DFT results

Ca₄Cu in #221 | r2SCAN (remark: doubtful) | mean density of states in a window of roughly ±0.4 eV centred on E_F 0.977 states/eV per atom
WGe₂ (tungsten digermanide) in #139, Si at the Ge position (SiGe), substituted fraction x = 1/18 | PBEsol | substitutional energy -0.50 eV
Al₅As₄Bi in #82 | r2SCAN+rVV10 | hole effective mass (harmonic mean over directions) 0.248 mₑ
W₃GeSi₅ in #42, neutral W vacancy defect (VW) (next to 1 Ge and 9 Si), calculated in a cell of 27 atoms | r2SCAN | average nearest-neighbor outward relaxation at the defect site -0.024 Å | largest displacement magnitude among host-lattice atoms 0.108 Å
MgAl₂B₆ in #191, (101̄0) slab, 18.2 Å slab | r2SCAN | work function φ 5.11 eV
RbTlIn₂Cl₄ in #10 | optB88-vdW (remark: doubtful) | hole effective mass (harmonic mean over directions) 0.433 mₑ
Fe₃Co₂Pt in #164, (101̄0) slab, 3.5 Å slab | PBEsol (remark: doubtful) | magnetic moment per atom 2.12 Bohr magnetons per atom
Sc3Au2CuZn3 in P31m, neutral H interstitial, 27-atom cell | r2SCAN | mean density of states in a window of roughly ±0.4 eV centred on E_F 0.579 states/eV per atom
ordered YCd₀.₅Mg₀.₅AsO in #115 | M06-HF | calculated E_g 5.74 eV
PtCu2Al in P4/mmm, neutral Cu-on-Pt antisite, 32-atom cell | r2SCAN | mean density of states in a window of roughly ±0.4 eV centred on E_F 0.352 states/eV per atom
CaAu₂SiSe₄ in #23 | PBEsol+D3(BJ) | formation enthalpy -0.57 eV/atom
MgTi5 in P-6m2, (11-20) surface, 8.8 Å film | HSE06 | mean density of states in a window of roughly ±0.2 eV centred on E_F 0.549 states/eV per atom
ordered NbAs₀.₅P₀.₅ in #5 | r2SCAN | unit cell dimension a 10.74 Å | b 11.61 Å | unit cell dimension c 4.809 Å
Sc₃Ru₂Co, (110)-oriented slab, thickness ≈ 9 Å, indexed as {110} in the underlying cubic cell, Rh substituted for the outermost Co | PBEsol | work function φ 4.14 eV
KCrTe2 in R-3m | r2SCAN | G_Hill 22.67 GPa | isotropic Young's modulus in the Voigt–Reuss–Hill (VRH) scheme 56.20 GPa | maximum local spin moment 3.380 μ_B | Voigt-Reuss-Hill Poisson ratio ν_VRH 0.239 | longitudinal wave velocity of the polycrystalline aggregate 3.696 km s⁻¹ | polycrystalline shear wave velocity 2.163 km s⁻¹
ordered Pt₂ZnSi₀.₅Ge₀.₅ in #6 | PBEsol | calculated E_g 0.00 eV
Ta₂NbO₆ in #136 | r2SCAN | formation enthalpy -2.83 eV/atom
TaNiGa in #187, (112̄0) slab, 6.2 Å slab | optPBE-vdW | work function φ 4.89 eV
Pd₂PtGe₂ in #36 | PBEsol+DMFT | largest paramagnetic-state d-shell local moment at long times 0.010 μ_B | max. d-shell μ_inst 0.747 μ_B | quasiparticle mass enhancement factor m*/m_b 1.011
ordered Zr₀.₂₅Ti₀.₇₅N in #139, (100) slab, 6.5 Å slab | PBEsol | work function φ 2.73 eV
Pd₆SiSb₂ in #189, (101̄0) slab, 6.0 Å slab | r2SCAN+SOC | mean density of states in a window of roughly ±0.2 eV centred on E_F 0.482 states/eV per atom
GeS₂ (germanium disulfide) in #43, vanadium at the Ge position (site 1 of 2), substituted fraction x = 1/12 | PBEsol | substitutional energy -0.52 eV
Li2PdI6, Na substituting for Li in a sheet, 1 in 8 | r2SCAN+rVV10 | E_vac − E_VBM 6.49 eV
Co₂PtNi₂ in #139, (110) slab, 7.3 Å slab | PBEsol+DMFT | largest paramagnetic-state d-shell local moment at long times 1.554 μ_B | max. d-shell μ_inst 1.862 μ_B | quasiparticle mass enhancement factor m*/m_b 3.636
Sr8MgIn2 in Immm, (001) surface, 16.1 Å film | r2SCAN | surface energy per unit area 0.45 J m-2
Eu in P63/mmc | HSE06 | calculated E_g 0.00 eV; vs measured: Eu (phase not stated): band gap 0 eV (metallic, no gap)
chalcopyrite-type zinc germanium phosphide, Se at the Ge position (SeGe), 10% Se-doped | HSE06 | calculated widest gap in the density of states around E_F 1.073 eV | calculated highest occupied to lowest unoccupied eigenvalue gap 1.073 eV; vs measured: undoped ZnGeP2 (I-42d): band gap 2.1 eV (single crystal, 300 K)
HfTiSiGe in P21/m | MACE-MPA-0 (machine-learned potential) | bulk modulus 148 GPa
ordered Hf₀.₅Zr₀.₅B₂ in #191, (112̄0) slab, 6.3 Å slab | PBEsol | mean density of states in a window of roughly ±0.2 eV centred on E_F 0.404 states/eV per atom
Cd₅HgO₆ in #12, (010) slab, 15.0 Å slab | PET-MAD-S 1.6 (machine-learned potential) | surface energy per unit area 1.53 J m-2
ordered Sc₀.₆₂₅In₀.₂₅Al₀.₁₂₅N in #21, O at the N position (ON) (next to 1 Al, 1 In and 4 Sc), substituted fraction x = 1/16 | r2SCAN | unit cell dimension a 6.368 Å | b 8.958 Å | unit cell dimension c 6.375 Å | mean dopant-site bond length (CN = 6) 2.316 Å | relative change in volume per atom 0.061 %
Cs₂PdTe₂ in #71, (100) slab, 4.1 Å slab | HISS | EA 2.67 eV